First-principles data

Cu3PdO4 (Pmmm, No. 47) by r²SCAN+U -> maximum magnetic moment on an individual atom 0.63 μB, μ_0M_s 0.00 T, magnitude of the spin polarisation P at the Fermi energy 0.00 %, energy gain of the FM state over the most stable alternative spin configuration -21 meV per magnetic atom
DyMn8Si (Cmcm) by r2SCAN meta-GGA (remark: 4f moments left out) -> maximum magnetic moment on an individual atom 3.84 μB, μ_0M_s 0.00 T, magnitude of the spin polarisation P at the Fermi energy 0.00 %
Ag2HfIrO5 (P21, No. 4) by r2SCAN meta-GGA (remark: the magnetic order is undecided) -> maximum magnetic moment on an individual atom 0.50 μB, μ_0M_s 0.05 T, magnitude of the spin polarisation P at the Fermi energy 18 %, energy gain of the FM state over the most stable alternative spin configuration 0.0 meV per magnetic atom
Mn3Be (Pm-3n, No. 223) by r2SCAN meta-GGA -> maximum magnetic moment on an individual atom 2.97 μB, μ_0M_s 0.00 T, magnitude of the spin polarisation P at the Fermi energy 0.00 %, energy gain of the FM state over the most stable alternative spin configuration -184 meV per magnetic atom
CoPd6Te (Fm-3m, No. 225) by r2SCAN meta-GGA (remark: the magnetic order is undecided) -> maximum magnetic moment on an individual atom 2.36 μB, μ_0M_s 0.27 T, magnitude of the spin polarisation P at the Fermi energy 14 %, energy gain of the FM state over the most stable alternative spin configuration 2 meV per magnetic atom
Mn5Si2B (I4/mcm, No. 140) by r2SCAN meta-GGA (remark: the magnetic order is undecided) -> maximum magnetic moment on an individual atom 2.77 μB, μ_0M_s 1.06 T, magnitude of the spin polarisation P at the Fermi energy 3 %, energy gain of the FM state over the most stable alternative spin configuration -9.1 meV per magnetic atom
MoF4 (R-3, No. 148) by r²SCAN+U+rVV10 -> maximum magnetic moment on an individual atom 0.97 μB, μ_0M_s 0.00 T, energy gain of the FM state over the most stable alternative spin configuration -36 meV per magnetic atom
NiPd (P4/nmm, No. 129) by r2SCAN meta-GGA -> maximum magnetic moment on an individual atom 0.91 μB, μ_0M_s 0.47 T, magnitude of the spin polarisation P at the Fermi energy 53 %, energy gain of the FM state over the most stable alternative spin configuration 9 meV per magnetic atom